Compound; Space group; Case; Functional; Remark; Mean electron effective mass [m_e]
Sn2TiZrZn2O10; Cm, no. 8; -; BLYP; doubtful; 0.97
CdCu2GeS4; I-42m, no. 121; -; LDA; doubtful: the gap is so narrow that the bands may be inverted; 0.06
Pb3S2Br2; C2/m, no. 12; -; PBEsol; -; 0.30
Hf2SSe3; P2/m; sheet, 1 layer; r2SCAN+D3(BJ); -; 0.37
LiLuS2; I41/amd; -; r2SCAN; -; 0.36
MgCu2GeSe4; I-42m; -; r2SCAN; -; 0.09
V2AgLi5S6Se2; Cm, no. 8; -; HSE06; -; 2.32
MgCd2Hg2Se5; I-4m2; -; WC; doubtful: the gap is so narrow that the bands may be inverted; 0.03
KCsAs2F8; C2, no. 5; -; r2SCAN; -; 1.54
TiRb2Cl4Br2; I4/mmm, no. 139; -; PBEsol; doubtful; 1.98
HfTeSe4; P2/m, no. 10; -; LDA; -; 0.16
PtHf3Se8; C2/m, no. 12; -; N12; -; 0.44